## α-quartz SiO2(0001) with 9.7 geminal silanols per nm², ordered monolayer of the silanetriol C6H8O3Si (O-H* + R-Si(OH)3 → O-Si(OH)2R* + H2O, R = phenyl)
r²SCAN+rVV10 on rev-vdW-DF2 geometries results
remark: not checked against measurements; the silanes aren't cross-linked; a small difference, which magnifies errors; at one density or more, includes a rearrangement of the surface
reaction energy per additional molecule as coverage goes from 3.25 to 4.87 nm⁻² (negative if favourable): -1.2 eV

## amorphous HfO2 with 6.7 OH per nm², inhibitor layer of pentanenitrile (bound by BuCN + H* → C5H10N*), 1.19 nm² cell
HSE06-D3(BJ)//r²SCAN+rVV10 results
remark: r2SCAN+rVV10 missed its lab check on layers' densities and losses; one patch of a glass that a learned potential made; this layer may not form
coverage-dependent reaction energy per added molecule (0 to 0.8 molecules per nm²): -1.46 eV
coverage-dependent reaction energy per added molecule (0.8 to 1.7 molecules per nm²): -1.69 eV
coverage-dependent reaction energy per added molecule (1.7 to 2.5 molecules per nm²): -1.31 eV
coverage-dependent reaction energy per added molecule (2.5 to 3.3 molecules per nm²): -1.45 eV
coverage-dependent reaction energy per added molecule (3.3 to 4.2 molecules per nm²): -0.90 eV

## bare Cu(111) substrate, ordered monolayer of C6H6O (R-OH → RO* + ½ H2, R = phenyl)
optB88-vdW on rev-vdW-DF2 geometries results
remark: not checked against measurements; a small difference, which magnifies errors
reaction energy per additional molecule as coverage goes from 3.64 to 4.55 nm⁻² (negative if favourable): -1.1 eV
reaction energy per additional molecule as coverage goes from 4.55 to 5.21 nm⁻² (negative if favourable): 0.6 eV

## bare Ru(0001), inhibitor layer of butyltrihydroxysilane (bound by Si(nBu)(OH)3 → SiC4H11O3* + ½ H2), 1.57 nm² cell
rev-vdW-DF2//r²SCAN+rVV10 results
remark: r2SCAN+rVV10 missed its lab check on layers' densities and losses
coverage-dependent reaction energy per added molecule (3.8 to 4.4 molecules per nm²): -2.20 eV
coverage-dependent reaction energy per added molecule (4.4 to 5.1 molecules per nm²): -0.81 eV
coverage-dependent reaction energy per added molecule (5.1 to 5.7 molecules per nm²): -0.12 eV

## bare Cu2O(111), ordered monolayer of the phosphonic acid C6H2F5O3P (R-PO(OH)2 → RPO3H* + H*, R = pentafluorophenyl, H* on a surface anion)
r²SCAN+rVV10 on rev-vdW-DF2 geometries results
remark: not checked against measurements; a non-stoichiometric surface may be more stable; a small difference, which magnifies errors; at one density or more, includes a rearrangement of the surface; at one density or more, a proton has passed between the heads, so the equation gives their average form
reaction energy per additional molecule as coverage goes from 2.15 to 3.23 nm⁻² (negative if favourable): -3.1 eV

## amorphous Al2O3 with 7.2 OH per nm², inhibitor layer of phenol (bound by phenol + OH* → C6H5O* + H2O), 1.11 nm² cell
rev-vdW-DF2//r²SCAN+rVV10 results
remark: r2SCAN+rVV10 missed its lab check on layers' densities and losses; one patch of a glass that a learned potential made; the slab has a lower form
coverage-dependent reaction energy per added molecule (0 to 0.9 molecules per nm²): -0.46 eV
coverage-dependent reaction energy per added molecule (0.9 to 1.8 molecules per nm²): -0.39 eV
coverage-dependent reaction energy per added molecule (1.8 to 2.7 molecules per nm²): -0.25 eV
coverage-dependent reaction energy per added molecule (2.7 to 3.6 molecules per nm²): -0.28 eV
coverage-dependent reaction energy per added molecule (3.6 to 4.5 molecules per nm²): 0.45 eV

## (111) face of Si with one Si–H bond per top-layer atom, ordered monolayer of the alkyne C8H6 (Si-H* + R-C≡CH → Si-CH=CHR*, R = phenyl)
rev-vdW-DF2 results
remark: not checked against measurements; a small difference, which magnifies errors
reaction energy per additional molecule as coverage goes from 3.13 to 3.91 nm⁻² (negative if favourable): -2.9 eV
reaction energy per additional molecule as coverage goes from 3.91 to 5.21 nm⁻² (negative if favourable): -1.8 eV

## bare Ag(111) substrate, ordered monolayer of the phosphonic acid C10H6F17O3P (R-PO(OH)2 → RPO3H* + ½ H2, R = 1H,1H,2H,2H-perfluorodecyl)
BEEF-vdW on rev-vdW-DF2 geometries results
remark: not checked against measurements; a small difference, which magnifies errors
reaction energy per additional molecule as coverage goes from 2.32 to 2.78 nm⁻² (negative if favourable): -2.0 eV
reaction energy per additional molecule as coverage goes from 2.78 to 3.47 nm⁻² (negative if favourable): -1.5 eV

## clean TiN(100), ordered monolayer of the thiol C11H24OS (R-SH → RS* + ½ H2, R = 11-hydroxyundecyl)
r²SCAN+rVV10 on rev-vdW-DF2 geometries results
remark: not checked against measurements; a small difference, which magnifies errors
reaction energy per additional molecule as coverage goes from 3.20 to 3.74 nm⁻² (negative if favourable): -2.4 eV
reaction energy per additional molecule as coverage goes from 3.74 to 4.48 nm⁻² (negative if favourable): -2.4 eV

## amorphous WO3 with 4.1 × 10¹⁴ OH/cm² (model of W native oxide), inhibitor layer of trimethoxy(propyl)silane (bound by Si(nPr)(OMe)3 + H* → SiC5H13O2* + CH4O), supercell area of 1.46 nm²
optB88-vdW//r²SCAN+rVV10 results
remark: r2SCAN+rVV10 missed its lab check on layers' densities and losses; one patch of a glass that a learned potential made
coverage-dependent reaction energy per added molecule (0 to 0.7 molecules per nm²): -1.08 eV
coverage-dependent reaction energy per added molecule (0.7 to 1.4 molecules per nm²): -0.80 eV
coverage-dependent reaction energy per added molecule (1.4 to 2 molecules per nm²): -0.91 eV
coverage-dependent reaction energy per added molecule (2 to 2.7 molecules per nm²): 0.11 eV

## bare W(110) substrate, ordered monolayer of the alcohol C8H18O (R-OH → RO* + ½ H2, R = octyl)
optB88-vdW on rev-vdW-DF2 geometries results
remark: not checked against measurements; a small difference, which magnifies errors
reaction energy per additional molecule as coverage goes from 3.54 to 4.04 nm⁻² (negative if favourable): -2.2 eV
reaction energy per additional molecule as coverage goes from 4.04 to 4.72 nm⁻² (negative if favourable): -2.3 eV

## amorphous Si3N4 with 4.3 NH2 and 4.3 NH per nm², inhibitor layer of iodoethane (bound by EtI + H* → C2H5* + HI), 1.16 nm² cell
ωB97M-V//r²SCAN+rVV10 results
remark: r2SCAN+rVV10 missed its lab check on layers' densities and losses; one patch of a glass that a learned potential made; the full layer is unfavourable at 200 °C and 100 Pa; the slab has a lower form; this layer may not form
coverage-dependent reaction energy per added molecule (4.3 to 5.2 molecules per nm²): 0.30 eV
coverage-dependent reaction energy per added molecule (5.2 to 6 molecules per nm²): 0.65 eV

## clean molybdenum (110) surface, inhibitor layer of isopropanol (bound by iPrOH → C3H7O* + ½ H2), supercell area of 1.54 nm²
optB88-vdW//r²SCAN+rVV10 results
remark: r2SCAN+rVV10 missed its lab check on layers' densities and losses
coverage-dependent reaction energy per added molecule (0 to 0.7 molecules per nm²): -2.04 eV
coverage-dependent reaction energy per added molecule (0.7 to 1.3 molecules per nm²): -2.07 eV
coverage-dependent reaction energy per added molecule (1.3 to 2 molecules per nm²): -2.00 eV
coverage-dependent reaction energy per added molecule (2 to 2.6 molecules per nm²): -1.96 eV
coverage-dependent reaction energy per added molecule (2.6 to 3.3 molecules per nm²): -1.66 eV